First-principles data

| Crystal | Symmetry | Theory | ⟨ħω_p⟩ [eV] |
|---|---|---|---|
| Al₄MnGd | Pmma | r²SCAN, from the Fermi surface | 2.70 |